Computed values

Calculations on HgCdSe2 (space group P3m1) with PET-OMAD-S (machine-learned potential) yield a lowest optical phonon frequency at Γ (imaginary shown as negative) of 18.98 cm⁻¹. With HSE06, we obtain for YSc3In2N6 (space group P3m1) an E_f of -1.23 eV per atom. Calculations on Hf3S2Se2Te2 (space group P3m1) (-2.25% (0001) biaxial strain) with HSE06+D3(BJ) yield an atomic volume of 23.5 Å³/atom. With HSE06, we obtain for Pb3Zn2S5 (space group R-3m) a theoretical bandgap energy of 0.67 eV. Calculations on InGa3P2As2 (space group Cm) with PET-OMAD-S (machine-learned potential) yield an atomic volume of 22.7 Å³/atom. With HSE06, we obtain for La2ZrScGe2 (space group Immm) (under 4 GPa) an atomic volume of 24.5 Å³/atom. Calculations on 2H-CuAlO2 with HSE06 yield a lowest optical phonon frequency at Γ (imaginary shown as negative) of 71.29 cm⁻¹. With OFR2, we obtain for Mg2Cd2HgTe5 (space group Imm2) (-0.8% (100) biaxial strain) a theoretical minimum vertical band gap of 1.166 eV.